Relaxed structures from a DFT study of the reaction Ni(CH2CHCH2)2* → Ni(CH2CHCH2)(CH2CHCH)* + H* on Al/Ni-terminated NiAl(110) precovered with 2.1 CH3CH(CH2)CH3 per nm²

They can include metastable forms and reference structures, such as a clean host or a free molecule. Learned potentials proposed many of the starting structures, and made any amorphous part.

A slab (Al32C8H18Ni32), relaxed in rev-vdW-DF2 with the first 32 atoms held:
90
Lattice="9.9787 0 0 -3.3262 9.408 0 0 0 25" pbc="T T F"
Ni 0 0 6
Al 2.495 0 6
Ni 4.989 0 6
Al 7.484 0 6
Al -0.832 2.352 6
Ni 1.663 2.352 6
Al 4.158 2.352 6
Ni 6.652 2.352 6
Ni -1.663 4.704 6
Al 0.832 4.704 6
Ni 3.326 4.704 6
Al 5.821 4.704 6
Al -2.495 7.056 6
Ni 0 7.056 6
Al 2.495 7.056 6
Ni 4.989 7.056 6
Al 0.832 1.176 8.037
Ni 3.326 1.176 8.037
Al 5.821 1.176 8.037
Ni 8.316 1.176 8.037
Ni 0 3.528 8.037
Al 2.495 3.528 8.037
Ni 4.989 3.528 8.037
Al 7.484 3.528 8.037
Al -0.832 5.88 8.037
Ni 1.663 5.88 8.037
Al 4.158 5.88 8.037
Ni 6.653 5.88 8.037
Ni -1.663 8.232 8.037
Al 0.832 8.232 8.037
Ni 3.326 8.232 8.037
Al 5.821 8.232 8.037
Al 2.477 0.001 10.026
Ni 9.961 0.001 10.005
Al -0.827 2.366 10.024
Al 5.809 4.72 10.034
Ni 8.295 4.719 10.006
Ni -0.023 7.054 10.001
Ni 4.964 7.075 10.041
Al 7.468 7.058 10.042
Ni 4.996 0.017 10.062
Al 7.463 0.005 10.082
Ni 6.65 2.34 10.063
Ni 1.677 2.387 10.094
Al 4.151 2.362 10.07
Al 0.823 4.709 10.069
Ni 3.301 4.691 10.078
Al 2.489 7.072 10.07
Ni 3.291 1.142 11.933
Ni 8.379 1.248 11.942
Ni -0.043 3.527 11.961
Ni 5.008 3.567 11.951
Ni 1.637 5.897 11.968
Ni 6.632 5.889 11.97
Ni -1.68 8.231 11.961
Al 0.82 1.158 12.123
Al 7.474 3.572 12.131
Al -0.855 5.883 12.144
Al 4.147 5.894 12.139
Al 0.767 8.211 12.09
Ni 3.298 8.223 12.065
Al 5.845 8.234 12.1
Al 5.781 1.214 12.225
Al 2.494 3.544 12.466
C 6.521 0.293 13.947
H 3.415 8.588 13.921
H 7.499 0.728 14.233
H 0.244 3.516 14.401
C 2.403 3.289 14.497
H 1.289 5.786 14.647
H 4.483 0.361 14.722
H 2.621 2.216 14.656
H 5.426 2.687 14.82
H 3.238 3.844 14.961
C 5.512 0.517 15.105
C 1.062 3.675 15.143
C 1.046 5.153 15.521
C 5.618 1.952 15.62
H 0.061 5.469 15.902
H 2.317 7.883 15.872
H 6.631 2.143 16.014
H 0.686 1.727 16.054
C 2.426 8.917 16.233
C 0.738 2.787 16.349
H 1.8 5.358 16.301
H 4.894 2.137 16.428
H 3.444 9.032 16.642
H -0.229 3.064 16.801
H 1.517 2.883 17.124
H 1.71 9.068 17.056
